Calculated properties

We ran PBEsol on HSE06 geometries on the complex formed by a single vacancy and an indium substitutional (VGe–InGe) in diamond-cubic Ge (space group Fd-3m) (at the measured lattice, charge 0, spin 1/2, about C2h symmetry, nucleus: Ge with 3 Ge at 2.46 to 2.50 Å and 1 In at 2.87 Å, with the most spin, mean of 2 alike) (remark: probably depends on the cell's size; sensitive to the k-mesh; rough, as it's sensitive to the k-mesh; the isotropic part lacks core polarization) and found that its isotropic ⁷³Ge hyperfine coupling a is -41.1 MHz and its axial ⁷³Ge hyperfine coupling b (A∥ = a + 2b) is -2.73 MHz.